Computed values

A C atom (bonded to H, 2 C and Hf; one of 5 alike) of intact adsorbed HfCp(NMe2)3 on bare m-HfO2(-111) surface (coverage 0.76 per nm²) was studied in r2SCAN ΔSCF on r2SCAN+rVV10 geometries (remark: its lab check passed, but had no case like this), where its EB(C 1s) (adsorbate-free surface E_vac = 0, calibrated to one experimental line) equals 289.74 eV.